DFT results

Task: estimate the DFT (r2SCAN) result for Fe6ScGe4 (R-3m).
Answer: 1D u_rms(Sc) at 0 K 0.045 Å, 1D u_rms(Fe) at 0 K 0.042 Å and 1D u_rms(Ge) at 0 K 0.039 Å

Q: What does DFT (r2SCAN) give for ErRbO2 (R-3m)?
A: The 1D u_rms(Rb) at 0 K is 0.046 Å, the 1D u_rms(Er) at 0 K is 0.030 Å and the 1D u_rms(O) at 0 K is 0.056 Å.

Task: estimate the DFT (r2SCAN) result for CaScAlSiO6 (C2).
Answer: 1D u_rms(Ca) at 0 K 0.049 Å, 1D u_rms(Sc) at 0 K 0.040 Å, 1D u_rms(Al) at 0 K 0.043 Å, 1D u_rms(Si) at 0 K 0.040 Å and 1D u_rms(O) at 0 K 0.055 Å

Task: estimate the DFT (r2SCAN) result for Rh2As (Fm-3m).
Answer: 1D u_rms(Rh) at 0 K 0.033 Å and 1D u_rms(As) at 0 K 0.035 Å

Task: estimate the DFT (r2SCAN) result for Al10Ba3GeO20 (C2/m).
Answer: 1D u_rms(Ba) at 0 K 0.037 Å, 1D u_rms(Al) at 0 K 0.043 Å, 1D u_rms(Ge) at 0 K 0.033 Å and 1D u_rms(O) at 0 K 0.055 Å

Q: What does DFT (r2SCAN) give for SnPdS (Pca2_1)?
A: The 1D u_rms(Pd) at 0 K is 0.035 Å, the 1D u_rms(Sn) at 0 K is 0.036 Å and the 1D u_rms(S) at 0 K is 0.048 Å.

Q: What does DFT (r2SCAN) give for zinc blende SnGe?
A: The 1D u_rms(Sn) at 0 K is 0.039 Å and the 1D u_rms(Ge) at 0 K is 0.043 Å.

Q: What does r²SCAN+U give for CrAlNiO4 (P4_1)?
A: The 1D u_rms(Ni) at 0 K is 0.039 Å, the 1D u_rms(Al) at 0 K is 0.042 Å, the 1D u_rms(Cr) at 0 K is 0.035 Å and the 1D u_rms(O) at 0 K is 0.050 Å.